Computed values

Crystal & Case & Functional & ΔE vs. the undeformed cell [meV atom⁻¹] & Uniaxial tensile stress (negative in compression) [GPa] \\
\hline
AuBe5-type HfNi$_{5}$ & under uniaxial strain of +3% in the [110] direction, other dimensions fixed & SevenNet-0 (machine-learned potential) & 9.610 & 8.024 \\